{"formula": "PtNb8", "sg": "I4/mmm, #139", "xc": "SevenNet-l3i5 (machine-learned potential)", "ΔE_f [eV atom⁻¹]": -0.1}
{"formula": "AgSr8", "sg": "I4/mmm, #139", "xc": "r²SCAN", "ΔE_f [eV atom⁻¹]": 0.0}